At the HSE06 level, PtPbAsO6 in P312 shows a bulk modulus B of 134 GPa.